Calculated properties

At the r²SCAN level, a neutral Al-on-Ni antisite (AlNi) in tetragonal NiCu₂Al (I-4m2, no. 119) (32-atom supercell, elemental reference states) shows a ΔE_f of 0.39 eV.
At the r²SCAN+SOC level, a neutral Ge vacancy in LaIr2GeSi (I4mm) (25-atom cell, from the pure elements) (remark: doubtful: it includes the strain energy of another functional's geometry) shows a ΔE_f of 2.71 eV.
At the PET-OMat-S+D3(BJ) (machine-learned potential) level, a neutral In vacancy (VIn) (site 4 of 7) in triclinic In₇GaSe₆S₂ (P1, no. 1) (32-atom supercell, elemental reference states) shows a ΔE_f of 2.11 eV.
At the r²SCAN level, a neutral Bi-on-Te antisite (BiTe) in orthorhombic BiSbTe (Pnma, no. 62) (24-atom supercell, elemental reference states) shows a ΔE_f of 0.91 eV.
At the r²SCAN+D3(BJ) level, a neutral In vacancy (VIn) (next to 1 Ga and 3 S) in rhombohedral InGaSSe (R3m, no. 160) (32-atom supercell, elemental reference states) shows a ΔE_f of 3.79 eV.
At the HSE level, a neutral W vacancy (VW) (site 3 of 3) in monoclinic NbW₃SSe₇ (Pm, no. 6) (24-atom supercell, elemental reference states) (remark: doubtful: it includes the strain energy of another functional's geometry) shows a ΔE_f of 5.07 eV.
According to r²SCAN, a neutral As vacancy (VAs) in tetragonal Ga₄NP₂As (P-4m2, no. 115) (32-atom supercell, elemental reference states) has a ΔE_f of 3.01 eV.
At the r²SCAN level, a neutral Y-on-Ni antisite (YNi) (site 1 of 3) in tetragonal Y₂Ni₄AuAs₃ (P-4m2, no. 115) (30-atom supercell, elemental reference states) shows a ΔE_f of 1.15 eV.
According to HSE, a neutral Sr interstitial in Sr3Rh2Zn (R-3c) (24-atom cell, from the pure elements) (remark: doubtful: it includes the strain energy of another functional's geometry) has a ΔE_f of 1.82 eV.
At the r²SCAN level, a neutral Te-on-Fe antisite (TeFe) in half-Heusler TiFeTe (48-atom supercell, elemental reference states) shows a ΔE_f of 6.75 eV.
According to r²SCAN, a neutral Pd vacancy (VPd) (next to 3 La and 6 Sn) in trigonal LaPdSn (P31m, no. 157) (27-atom supercell, elemental reference states) has a ΔE_f of 1.93 eV.
According to MACE-MPA-0 (machine-learned potential), a neutral Co vacancy (VCo) (8-fold site) in rhombohedral MnCo₄Ga₃ (R-3m, no. 166) (32-atom supercell, elemental reference states) has a ΔE_f of 0.69 eV.
According to r²SCAN+rVV10, a neutral Co-on-Zn antisite in Y2CoZn (Fm-3m) (32-atom cell, from the pure elements) (remark: doubtful: the cells may be in different spin or electronic states, so their differences needn't come from the stated change) has a ΔE_f of -2.18 eV.
According to HSE, a neutral Ar interstitial defect (Arᵢ) in tetragonal LiAgCl₂ (P-4m2, no. 115) (32-atom supercell, elemental reference states) has a ΔE_f of 1.40 eV.
At the r²SCAN+D3(BJ) level, a neutral Se vacancy (VSe) (site 1 of 6) in monoclinic In₇GaTe₂Se₆ (Pm, no. 6) (32-atom supercell, elemental reference states) shows a ΔE_f of 2.86 eV.
According to HSE, a neutral Zn vacancy (VZn) (7-fold site) in monoclinic Y₂PtZn₅ (P2₁/m, no. 11) (32-atom supercell, elemental reference states) (remark: doubtful: it includes the strain energy of another functional's geometry) has a ΔE_f of 1.41 eV.
According to r²SCAN, a neutral Cu-on-Al antisite (CuAl) in cubic CuAl₂O₄ (Fd-3m, no. 227) (28-atom supercell, elemental reference states) has a ΔE_f of 6.54 eV.
According to rVV10, a neutral Y vacancy (9-fold site) in Y2I3 (C2/m) (30-atom cell, I-rich) has a ΔE_f of -1.81 eV.
At the DFT-LDA level, a neutral Cr-on-vanadium antisite (Cr_V) (8-fold site) in tetragonal V₄W₃Cr (P4/mmm, no. 123) (32-atom supercell, elemental reference states) (remark: doubtful: it includes the strain energy of another functional's geometry) shows a ΔE_f of 0.16 eV.
According to r²SCAN+rVV10, a neutral Sn vacancy (VSn) (site 2 of 2) in monoclinic PbCdSn₂Se₄ (Pm, no. 6) (32-atom supercell, elemental reference states) has a ΔE_f of 0.58 eV.
According to HSE, a neutral Mo vacancy (VMo) (site 4 of 5) in tetragonal TaWMo₅ (I4mm, no. 107) (35-atom supercell, elemental reference states) (remark: doubtful: it includes the strain energy of another functional's geometry) has a ΔE_f of 4.67 eV.
According to GGA-PBEsol, a neutral Ag interstitial in RbAgPtF6 (P312) (27-atom cell, from the pure elements) has a ΔE_f of 1.98 eV.
According to r²SCAN+rVV10+SOC, a neutral Te-on-Ge antisite (TeGe) in rhombohedral SnGe₃Te₄ (R3m, no. 160) (32-atom supercell, elemental reference states) (remark: doubtful: it includes the strain energy of another functional's geometry) has a ΔE_f of 0.73 eV.
According to r²SCAN, a neutral V vacancy (site 1 of 4) in TiTa3V8 (P3m1) (36-atom cell, from the pure elements) has a ΔE_f of 2.60 eV.
At the PET-MAD-S 1.6 (machine-learned potential) level, a neutral H interstitial defect (Hᵢ) in hexagonal Sc₆RuBi₂ (P-62m, no. 189) (27-atom supercell, elemental reference states) shows a ΔE_f of -0.81 eV.
According to optPBE-vdW, neutral interstitial W (Wᵢ) in tetragonal VNbW₂O₁₀ (P4mm, no. 99) (28-atom supercell, elemental reference states) (remark: doubtful: it includes the strain energy of another functional's geometry) has a ΔE_f of 3.31 eV.
According to GGA-PBEsol, a neutral Cu vacancy (VCu) in a sheet of CuGeO₃ (30-atom supercell, elemental reference states) (remark: not the ground state) has a ΔE_f of 2.02 eV.
At the vdW-DF-cx level, a neutral S interstitial in Y6BS5 (C2/m) (36-atom cell, from the pure elements) (remark: doubtful: it includes the strain energy of another functional's geometry) shows a ΔE_f of 0.57 eV.
According to r²SCAN, a neutral Cs-on-Rb antisite (CsRb) in monoclinic CsRbTe₃ (Cc, no. 9) (30-atom supercell, elemental reference states) (remark: doubtful: it includes the strain energy of another functional's geometry) has a ΔE_f of -0.01 eV.
According to r²SCAN+D3(BJ), a neutral Zr vacancy (VZr) in tetragonal Zr₂TiGe₂ (P4/mbm, no. 127) (30-atom supercell, elemental reference states) has a ΔE_f of 3.88 eV.
At the GGA-PBEsol level, a neutral Sb vacancy (VSb) in tetragonal Y₅Au₂Sb (I4/mcm, no. 140) (32-atom supercell, elemental reference states) shows a ΔE_f of 3.90 eV.
At the GGA-PBEsol level, a neutral Ti vacancy (site 1 of 2) in ZrTi4N2 (R-3m) (28-atom cell, from the pure elements) shows a ΔE_f of 3.34 eV.